Crystal & System & Theory & Remark & Result \\
\hline
methyl-terminated amorphous SiO2 with residual OH (2.8 Si-CH3 and 1.4 OH per nm²), a model of SiOCH & reaction OH* + MeSH → SMe* + H2O (MeSH = methanethiol), 1.45 nm² supercell & HSE06-D3(BJ)//r2SCAN+rVV10 & r2SCAN+rVV10 missed its lab check on barriers; one patch of a glass that a learned potential made; the slab may have a lower form & energy barrier with respect to the adsorbed state 1.66 eV; apparent activation energy relative to the separated reactants 1.03 eV \\
amorphous HfO2 with 6.7 OH per nm² & reaction O-H* + MoOF4 → O-MoF4(OH)*, 1.19 nm² cell & HSE06-D3(BJ)//r2SCAN+rVV10 & r2SCAN+rVV10 missed its lab check on barriers; a higher saddle may lie on the way; includes a rearrangement of the surface; one patch of a glass that a learned potential made; other bonds change too; the adsorbed molecule has a nearly broken bond; the saddle may be that of another motion & energy barrier with respect to the adsorbed state 1.38 eV \\